Simulation summary

r²SCAN gives Ti₂Mo₂C₃ [C2/m] a magnetic moment per atom of 0.00 μB/atom.
r²SCAN predicts that Re₁₂Fe₁₇ [I4̄3m] has a magnetic moment per atom of 1.16 μB/atom.